Computed values

Li2WS4 in I-42m / HSE06 / computed lowest direct bandgap: 2.666 eV
Mn3Pb in Pm-3m / PBEsol (remark: not the ground state) / net magnetic moment μ: 1.82 Bohr magnetons per atom
In3AlNAs3 in P3m1, #156, biaxially strained by +2.4% in the (0001) plane, cell otherwise fixed / GFN1-xTB (tight binding) / strain energy Es: 10.12 meV atom⁻¹ / average in-plane stress (tensile positive): 2.850 GPa
Zn3PrBi2 in P-3m1, #164, constrained to the Li3PrBi2 lattice / PBEsol / average distance from each atom to its closest neighbor: 2.894 Å / average distance from the Zn site to the atoms in its nearest-neighbour shell: 3.143 Å